1. conversion of adsorbed CHCHCHCCH and adsorbed oxygen into adsorbed CHCCHCHC and adsorbed OH on Ru(10-11): optB88-vdW//rev-vdW-DF2 (remark: not checked against measurements) energy change of the surface reaction, each species adsorbed on its own 0.20 eV
2. Ni(CH2CHCH2)2* → Ni(CH2CHCH2)(CH2CHCH)* + H* on Al/Ni-terminated NiAl(110): optB88-vdW//rev-vdW-DF2 (remark: this method puts whole depositions too far uphill) energy change of the surface reaction, each species adsorbed on its own -0.31 eV
3. CHCHCC(a) → C2H2(a) + C2(a), RhAl(110), Al/Rh termination: optB88-vdW//rev-vdW-DF2 (remark: not checked against measurements) energy change of the surface reaction, each species adsorbed on its own -0.01 eV
4. Cu2O(100) with 5.6 bridging OH per nm² (a model of copper's native oxide), reaction WF6 → WF5* + F* (with one of the surface's OH pulled off it and onto the W in the product's settled form, so that the unit has no bond to the surface), 1.43 nm² cell: r2SCAN+rVV10 (remark: not checked against measurements; a product has no bond to the surface, and might desorb) energy of the adsorbed products relative to the separated reactants, with surface annealing -0.71 eV
5. reaction MoI4* + Si* → MoI3* + SiI* on Si-terminated hexagonal MoSi2(10-11): rev-vdW-DF2 (remark: this method puts whole depositions too far uphill; the surface itself rearranges) energy change of the surface reaction, each species adsorbed on its own -0.20 eV
6. the reaction cyclo[C(C)CHCHCHCH]* → cyclo[C(C)CCHCHCH]* + H* on Rh(111): rev-vdW-DF2 (remark: not checked against measurements) energy change of the surface reaction, each species adsorbed on its own 0.60 eV
7. a-Si3N4, reaction Si-N + NH3 → Si-NH2 + H-N of one molecule with one Si-N bond, at one 1.65 Å bond selected for low transition-state and product energies, attacked Si coordinated by 4 N, leaving N by 3 Si, Si–N–Si angles of 118° and 132° to the breaking bond: r2SCAN on r2SCAN+rVV10 geometries (remark: the same calculation in r2SCAN+rVV10 missed its lab check on reaction energies; a learned potential made the glass; the attacked bond doesn't fully break) E(product) − E(empty glass) − E(free molecule) 0.05 eV
8. clean (100) surface of TiN, reaction [C2H5O]* + HfCl4 → Cl* + [C2H5O]HfCl3 at a full inhibitor layer of ethanol (bound by EtOH → C2H5O* + ½ H2; 6.7 per nm²), less one molecule per cell,, surface cell area 1.78 nm²: optB88-vdW//r2SCAN+rVV10 (remark: not checked against measurements) reaction energy between isolated reactants and isolated products 0.26 eV
9. the reaction Nb(CH3)3Cl* → Nb(CH3)2Cl* + CH3* on Si-terminated NbSi2(10-12): r2SCAN+rVV10//rev-vdW-DF2 (remark: this method puts whole depositions too far uphill; the surface itself rearranges) energy change of the surface reaction, each species adsorbed on its own -1.54 eV
10. hydrogen loss from adsorbed CH3CH2CH2CH2 (CH3CH2CH2CH2* → CH3CH2CH2CH* + H*) on the Ni/Si-terminated NiSi(010) slab with bulk axes b < a < c: r2SCAN+rVV10//rev-vdW-DF2 (remark: not checked against measurements) energy change of the surface reaction, each species adsorbed on its own -0.12 eV
11. dehydrated amorphous SiO2 with 1.4 free OH groups per nm² and strained, exposed Si atoms, reaction HfCl4 → HfCl3* + Cl* at a full inhibitor layer of aniline (bound by aniline → C6H6N* + H*; 1.4 per nm²), surface cell area 1.45 nm²: rev-vdW-DF2//r2SCAN+rVV10 (remark: not checked against measurements; one patch of a glass that a learned potential made; the slab has a lower form) reaction energy before product desorption, relative to the separated reactants -0.41 eV
12. reaction TiCpCl2* + AlH3Cl* → TiHCpCl2* + AlH2Cl* on Al-terminated γ-TiAl(110): optB88-vdW//rev-vdW-DF2 (remark: this method puts whole depositions too far uphill; a bond is so stretched that an adsorbate may be little more than its pieces) energy change of the surface reaction, each species adsorbed on its own -0.01 eV
13. the reaction N(CH3)2* → CH3NCH2* + H* on W(110): r2SCAN+rVV10//rev-vdW-DF2 (remark: not checked against measurements) energy change of the surface reaction, each species adsorbed on its own -1.16 eV
14. otherwise clean silicon (001)-(2×1) surface, reaction H* + H* → H2(g) (recombinative desorption) at neighbouring atoms of two dimers in one row (Si-H and Ge-H), 2.36 nm² supercell: RPBE//r2SCAN+rVV10 (remark: not checked against measurements; the reference surface relaxed to a lower form) net reaction energy to the desorbed, separated products 0.86 eV, E_rxn, adsorbed final state, no desorption 0.88 eV, desorption energy of the gaseous product -0.02 eV
15. a-SiCN:H with 39 at.% H (modeled as Si36N22C28H54), reaction Si-N + H2S → Si-SH + H-N of one molecule with one Si-N bond, for one typical Si–N bond of length 1.75 Å, Si bound to 1 N and 3 C, departing N bound to 3 Si, Si–N–Si angles of 119° and 143° to this bond: PBE0-D3(BJ) on r2SCAN+rVV10 geometries (remark: the same calculation in r2SCAN+rVV10 missed its lab check on reaction energies; the glass is a bond-switching model) E(product) − E(empty glass) − E(free molecule) 0.12 eV
16. the reaction OC(O)C(O)CC(O)O* → OC(O)CC(O)CO* + O* on Cu(111): r2SCAN+rVV10//rev-vdW-DF2 (remark: not checked against measurements) energy change of the surface reaction, each species adsorbed on its own 1.04 eV
17. bare Mo(110), reaction toluidine → C7H8N* + H* (by N-H scission; toluidine = p-toluidine), 1.12 nm² cell: r2SCAN+rVV10 (remark: not checked against measurements) energy of the adsorbed products relative to the separated reactants, with surface annealing -3.85 eV
18. reaction Ru(cyclo[C(CHCH3)CHCHCHCH])* → Ru* + cyclo[C(CHCH3)CHCHCHCH]* on Ru/Si-terminated CsCl-type RuSi(110): optB88-vdW//rev-vdW-DF2 (remark: this method puts whole depositions too far uphill) energy change of the surface reaction, each species adsorbed on its own 1.38 eV
19. the reaction SiIN(C(CH3)(NCH3))(CH3)* → SiN(C(CH3)(NCH3))(CH3)* + I* on Si-terminated IrSi(011) (axes b < a < c): optB88-vdW//rev-vdW-DF2 (remark: not checked against measurements) energy change of the surface reaction, each species adsorbed on its own -0.05 eV
20. reaction Ir(hfac)(CO)2* + O* → Ir(CO)2* + CF3C(O)2CHC(CF3)O* on Ir(211), hfac: hexafluoroacetylacetonate: rev-vdW-DF2 (remark: this method puts whole depositions too far uphill) energy change of the surface reaction, each species adsorbed on its own 0.24 eV
21. CH2CC* → CHCC* + H* on Co/Si-terminated CoSi(100): rev-vdW-DF2 (remark: not checked against measurements) energy change of the surface reaction, each species adsorbed on its own 0.18 eV
22. reaction MoH2(Cp)* → MoH(Cp)* + H* on Mo/N-terminated β-Mo2N(001): rev-vdW-DF2 (remark: this method puts whole depositions too far uphill) energy change of the surface reaction, each species adsorbed on its own 0.13 eV
23. amorphous Ta2O5 film surface with an areal OH density of 4.7/nm², reaction [C5H13O2Si]* + Ru(tmm)(CO)3 → [C5H13O2Si]Ru(tmm)(CO)2* + CO (Ru(tmm)(CO)3 = tricarbonyl(trimethylenemethane)ruthenium) at a full inhibitor layer of trimethoxy(propyl)silane (bound by Si(nPr)(OMe)3 + H* → SiC5H13O2* + CH4O; 1.6 per nm²), less one molecule per cell,, surface cell area 1.27 nm²: r2SCAN+rVV10 (remark: not checked against measurements; one patch of a glass that a learned potential made; the slab has a lower form) reaction energy before product desorption, relative to the separated reactants 0.73 eV, reaction energy between isolated reactants and isolated products 1.05 eV
24. reaction Ta((CH3)3CNH)N* → TaN* + (CH3)3CNH* on N-terminated ε-TaN(10-11): RPBE//rev-vdW-DF2 (remark: this method puts whole depositions too far uphill) energy change of the surface reaction, each species adsorbed on its own -0.08 eV
25. otherwise H-terminated 4H-SiC(0001) with bilayer steps, reaction N2(g) → N2* (addition to dangling bonds; one N atom bonds to each site) at an atom of a step's edge and the lower terrace's nearest (bare C and bare Si), 2.62 nm² supercell: HSE06-D3(BJ)//r2SCAN+rVV10 (remark: not checked against measurements) energy of reaction, from isolated reactants to product -0.55 eV
26. the reaction C2H5* → C2H4* + H* on Co(0001): rev-vdW-DF2 (remark: not checked against measurements) energy change of the surface reaction, each species adsorbed on its own -0.35 eV
27. a-La2Si2O7, reaction Si-O + H2O → Si-OH + H-O of one molecule with one Si-O bond, at a 1.6 Å scissile bond chosen as representative, where the attacked silicon has 4 O ligands and the leaving oxygen binds 1 Si and 2 La at 124° and 134° to the bond: PBE0-D3(BJ) on r2SCAN+rVV10 geometries (remark: the same calculation in r2SCAN+rVV10 missed its lab check on reaction energies; a learned potential made the glass; other bonds change too; the search is unsure in glasses with a metal) E(product) − E(empty glass) − E(free molecule) 0.33 eV
28. CH3C(C)NC* fragmentation step giving CH3CC* + CN* on an Ni(111) slab: rev-vdW-DF2 (remark: not checked against measurements) energy change of the surface reaction, each species adsorbed on its own 0.08 eV
29. CH3CC* → CH2CC* + H* on Al/Co-terminated CoAl(110): RPBE//rev-vdW-DF2 (remark: not checked against measurements) energy change of the surface reaction, each species adsorbed on its own 0.19 eV
30. hydroxylated tetragonal SrTiO3(001), SrO-ended, with 3.3 OH that bridge two Sr and 3.3 lattice OH per nm², etch step *Sr + *OH + HF(g) → *Sr-F + H2O(g) (HF turning OH into H2O, with its F going to Sr), 1.21 nm² supercell: r2SCAN+rVV10 (remark: not checked against measurements; the surface is metastable, as it has a lower form) ΔE (separated reactants → separated products) -0.06 eV, most favorable ΔE_r among the sites examined, with reactants and products both at infinite separation -0.80 eV, ΔE_rxn (separated reactants → adsorbed products, before desorption) -1.42 eV
31. bare (0001) surface of α-Al2O3, etch step *OH + *OH → *O + H2O(g) (H2O forming from OH and a neighbouring OH; once the site has reacted with 2 HBr), cell area 1.37 nm²: rev-vdW-DF2//r2SCAN+rVV10 (remark: not checked against measurements; the initial surface may have a lower form; the product is barely a minimum) reaction energy (to the adsorbed products, before desorption) 1.37 eV
32. SiCl2N(CH3)2* → SiClN(CH3)2* + Cl* on the Si-terminated C54-TiSi2(111) surface: r2SCAN+rVV10//rev-vdW-DF2 (remark: not checked against measurements) energy change of the surface reaction, each species adsorbed on its own 0.41 eV